First-principles data

Sc$_{3}$Ge$_{4}$ in No. 63 / DFT (LDA) / average DOS within approximately ±0.4 eV of the Fermi level 0.375 states/eV per atom
V$_{3}$Zn$_{2}$N(001) in No. 213, t$_{film}$ = 4.9 Å / DFT (r2SCAN) / average distance from each atom to its closest neighbor 2.078 Å / height difference between the highest and lowest nuclei in the film 4.085 Å / smallest interatomic separation 1.812 Å
NbPd(100) in No. 12, t$_{film}$ = 4.5 Å / DFT (r2SCAN) (remark: doubtful) / average DOS within approximately ±0.2 eV of the Fermi level 0.753 states/eV per atom
HfZr5Si3 in Amm2 / PET-MAD-S 1.6 (machine-learned potential) / V/N 19.7 Å3/atom
Pt3Cu5 in Cmmm, neutral Pt vacancy (next to 10 Cu and 2 Pt), 32-atom cell, Pt-rich / PET-OMAD-S (machine-learned potential) / formation energy E$_{f}$ 1.50 eV
In2GaAl3Sb6 in P-4m2, neutral Al interstitial, 24-atom cell / DFT (r2SCAN) / maximum displacement of a host atom from its unrelaxed position 2.549 Å
Li$_{2}$SeI$_{6}$ in No. 148, freestanding sheet, 1-layer / MS0 (remark: doubtful: it includes the strain energy of another functional's geometry) / formation enthalpy -0.65 eV/atom
MnCo5 in P4/mmm / DFT-PBEsol (remark: doubtful) / V/N 10.3 Å3/atom
TiNbF$_{6}$ in No. 225, neutral interstitial Ti, 32-atom simulation cell, with respect to the elemental phases / DFT-PBEsol / formation energy E$_{f}$ 4.65 eV
Sc$_{4}$ZnN$_{3}$ in No. 194 / MACE-MPA-0 (machine-learned potential) / formation enthalpy -1.52 eV/atom
GeSSe in No. 14 / r2SCAN+D3(BJ) / m$_{h}$* (harmonic average over directions) 0.663 m₀
SnMoS$_{3}$Se in No. 12, freestanding sheet, 1-layer / HISS (remark: doubtful) / CBM depth below vacuum 6.09 eV
Ti$_{3}$Mo$_{2}$Zn in No. 123 / DFT (r2SCAN) / formation enthalpy -0.14 eV/atom
SnSi$_{5}$C$_{6}$ in No. 25, neutral interstitial O, supercell of 48 atoms / HSEsol / calculated max. energy gap near E$_{F}$ 1.504 eV / calculated HOMO-LUMO gap 1.504 eV
tantalum disilicide in No. 153, Lu substituting for Ta, sublattice concentration 1/9 / hybrid DFT (HSE06) / energy of substitution 1.08 eV
Zn$_{3}$S$_{2}$Se(11$\bar{2}$0) in No. 156, t$_{film}$ = 5.8 Å / PBEsol+D3(BJ) / CBM depth below vacuum 3.65 eV